Calculations on neutral silver on the gold site (AgAu) in AuAgIn [I4mm] (calculated in a cell of 27 atoms) with DFT (PBEsol) yield a DOS near E_F (about ±0.4 eV) of 0.318 states/eV per atom.

Calculations on Pt9Zn2In [P4/mmm] with DFT (PBEsol) yield a DOS near E_F (about ±0.4 eV) of 0.750 states/eV per atom.

Calculations on gallium at the aluminum position (GaAl) (site 2 of 5) in Ti2NbAl9 [C2/m] (1 out of 27) with r2SCAN meta-GGA yield an a-axis length of 9.393 Å, a unit-cell parameter b of 3.820 Å, a c-axis length of 11.46 Å, an average distance from the dopant site to its 12 nearest neighbors of 2.812 Å and a relative change in volume per atom of -0.141 %.

Calculations on SrSnSeS [Cm] with HSE06 hybrid DFT (remark: doubtful: the cell and its end members may not have kept one structure) yield an energy relative to the composition-weighted average of SrSnS2 and SrSnSe2 in their Cm forms of 7.660 meV atom⁻¹.

With DD-r²SCANH, we obtain for CaPb2SnTe4 [P4/mmm] a calculated band gap E_g of 1.14 eV.

Calculations on V4MnAl [P4/mmm] with DFT-LDA yield a DOS near E_F (about ±0.4 eV) of 1.179 states/eV per atom.

Calculations on Ti4NiGe3 [I4/mcm] with r2SCAN meta-GGA (remark: doubtful) yield an elastic modulus C44 of 29.29 GPa, a Voigt-Reuss-Hill Poisson ratio ν_VRH of 0.320, a polycrystalline longitudinal sound velocity of 5.843 km s⁻¹, a transverse elastic wave velocity in the polycrystal of 3.005 km s⁻¹ and an elastic-constant Debye temperature T_D of 406.0 K.

Calculations on the (11-20) surface of BeZnTe2 [P3m1] (6.2 Å film) with PBEsol+D3(BJ) yield a VBM depth below vacuum of 5.58 eV.

Calculations on Ca2MgAsSb [Cmc21] with MS0 yield a harmonic average of the effective mass of holes over crystal directions of 0.760 m₀.

Calculations on a (10-11)-oriented calcium nitride surface [P-3m1] (slab thickness = 8.9 Å) with WC yield a VBM depth below vacuum of 1.68 eV.

With rVV10, we obtain for chlorine at the tellurium position (ClTe) (next to 3 Bi and 3 Sb) in BiSb3Te3 [C2/m] (1 out of 18) (remark: doubtful) a substitutional energy of -0.82 eV.

Calculations on a neutral vacant bismuth site (VBi) in half-Heusler yttrium palladium bismuthide (24-atom simulation cell, with respect to the elemental phases) with MACE-MPA-0 (machine-learned potential) yield a defect formation energy of 3.29 eV.